harmonic transition-state theory on rev-vdW-DF2 run on conversion of adsorbed CH3C and adsorbed oxygen into adsorbed CH2C and adsorbed OH on W(110) (remark: this method missed its lab check on barriers) finished: log10 of the forward rate constant in s⁻¹ (200 °C, per site at unit coverages) = -4.5, log10 of the forward rate constant in s⁻¹ (300 °C, per site at unit coverages) = -1.6, log10 of the forward rate constant in s⁻¹ (400 °C, per site at unit coverages) = 0.5, log10 of the backward rate constant in s⁻¹ (300 °C, per site at unit coverages) = 9.6
harmonic transition-state theory on r2SCAN+rVV10//rev-vdW-DF2 run on the reaction CH* → C* + H* on Al-terminated Al3Ti(110) (remark: the same calculation in rev-vdW-DF2 missed its lab check on barriers) finished: log10 of the forward rate constant in s⁻¹ (200 °C) = 0.3, log10 of the forward rate constant in s⁻¹ (300 °C) = 2.6, log10 of the forward rate constant in s⁻¹ (400 °C) = 4.2, log10 of the backward rate constant in s⁻¹ (300 °C, per site at unit coverages) = 9.2
harmonic transition-state theory on RPBE//rev-vdW-DF2 run on CCHCHC(C)C* → CCHCHCC* + C* on Ir(211) finished: log10 of the forward rate constant in s⁻¹ (200 °C) = -2.0, log10 of the forward rate constant in s⁻¹ (300 °C) = 0.8, log10 of the forward rate constant in s⁻¹ (400 °C) = 2.7, log10 of the backward rate constant in s⁻¹ (300 °C, per site at unit coverages) = 0.7
harmonic transition-state theory on r2SCAN+rVV10//rev-vdW-DF2 run on surface reaction SiI2OC(CH3)(CHC(CH3)(O))(ads) → SiIOC(CH3)(CHC(CH3)(O))(ads) + I(ads) on MnP-type RhSi(011) with Si termination (lattice parameters b < a < c) (remark: the same calculation in rev-vdW-DF2 missed its lab check on barriers; the barrier may be too low, as DFT didn't follow the whole path) finished: log10 of the forward rate constant in s⁻¹ (200 °C) = 7.2, log10 of the forward rate constant in s⁻¹ (300 °C) = 8.1, log10 of the forward rate constant in s⁻¹ (400 °C) = 8.8, log10 of the backward rate constant in s⁻¹ (300 °C, per site at unit coverages) = 4.0
harmonic transition-state theory on r2SCAN+rVV10//rev-vdW-DF2 run on decomposition of surface-bound CO2 to surface-bound CO and oxygen adatom on Rh(211) (remark: the same calculation in rev-vdW-DF2 missed its lab check on barriers; the slab's lower magnetic state isn't used) finished: log10 of the forward rate constant in s⁻¹ (200 °C) = 6.2, log10 of the forward rate constant in s⁻¹ (300 °C) = 7.4, log10 of the forward rate constant in s⁻¹ (400 °C) = 8.3, log10 of the backward rate constant in s⁻¹ (300 °C, per site at unit coverages) = 2.0, log10 of the reaction probability per collision from the gas (300 °C) = -0.3
harmonic transition-state theory on RPBE//rev-vdW-DF2 run on the reaction CF3C(O)2CHC(O)O* → CF3C(O)2CHCO* + O* on Cu(111) finished: log10 of the forward rate constant in s⁻¹ (200 °C) = 6.8, log10 of the forward rate constant in s⁻¹ (300 °C) = 8.0, log10 of the forward rate constant in s⁻¹ (400 °C) = 8.9, log10 of the backward rate constant in s⁻¹ (300 °C, per site at unit coverages) = 7.4
harmonic transition-state theory on rev-vdW-DF2 run on reaction SiH2Cl2* → SiHCl2* + H* on Si-terminated CoSi2(111) precovered with 5.4 SiCl per nm², 1.12 nm² surface supercell (remark: this method missed its lab check on clean surfaces' barriers) finished: log10 of the forward rate constant in s⁻¹ (200 °C) = 4.7, log10 of the forward rate constant in s⁻¹ (300 °C) = 5.9, log10 of the forward rate constant in s⁻¹ (400 °C) = 6.8, log10 of the backward rate constant in s⁻¹ (300 °C, per site at unit coverages) = 4.4, log10 of the reaction probability per collision from the gas (300 °C, if the layer doesn't block it) = -5.5
harmonic transition-state theory on optB88-vdW//rev-vdW-DF2 run on the reaction WOCl* → WO* + Cl* on Si-terminated tetragonal WSi2(112) (remark: the same calculation in rev-vdW-DF2 missed its lab check on barriers) finished: log10 of the forward rate constant in s⁻¹ (200 °C) = 6.4, log10 of the forward rate constant in s⁻¹ (300 °C) = 7.4, log10 of the forward rate constant in s⁻¹ (400 °C) = 8.1, log10 of the backward rate constant in s⁻¹ (300 °C, per site at unit coverages) = 7.7
harmonic transition-state theory on rev-vdW-DF2 run on the reaction Ti(NH2)Cl2* → Ti(HCl)(NH)Cl* on N/Ti-terminated TiN(100) (remark: this method missed its lab check on barriers) finished: log10 of the forward rate constant in s⁻¹ (200 °C) = -12.2, log10 of the forward rate constant in s⁻¹ (300 °C) = -7.6, log10 of the forward rate constant in s⁻¹ (400 °C) = -4.3, log10 of the backward rate constant in s⁻¹ (300 °C) = 12.1
harmonic transition-state theory on RPBE//rev-vdW-DF2 run on reaction Ir(C2H4)(Cp)* → Ir(Cp)* + C2H4* on Si-terminated IrSi(011) (axes b < a < c) finished: log10 of the forward rate constant in s⁻¹ (200 °C) = 5.6, log10 of the forward rate constant in s⁻¹ (300 °C) = 6.8, log10 of the forward rate constant in s⁻¹ (400 °C) = 7.6, log10 of the backward rate constant in s⁻¹ (300 °C, per site at unit coverages) = -3.1
harmonic transition-state theory on r2SCAN+rVV10//rev-vdW-DF2 run on CHCN* → CH* + CN* on Co(0001) (remark: the same calculation in rev-vdW-DF2 missed its lab check on barriers) finished: log10 of the forward rate constant in s⁻¹ (200 °C) = 4.1, log10 of the forward rate constant in s⁻¹ (300 °C) = 5.6, log10 of the forward rate constant in s⁻¹ (400 °C) = 6.6, log10 of the backward rate constant in s⁻¹ (300 °C, per site at unit coverages) = 5.3
harmonic transition-state theory on rev-vdW-DF2 run on decomposition of surface-bound CH2CCHC(CH2)OH to surface-bound CH2CCHC(CH2)O and hydrogen adatom on Mo(111) (remark: this method missed its lab check on barriers) finished: log10 of the forward rate constant in s⁻¹ (200 °C) = 13.0, log10 of the forward rate constant in s⁻¹ (300 °C) = 13.0, log10 of the forward rate constant in s⁻¹ (400 °C) = 13.1, log10 of the backward rate constant in s⁻¹ (300 °C, per site at unit coverages) = 0.7, log10 of the reaction probability per collision from the gas (300 °C) = 0.0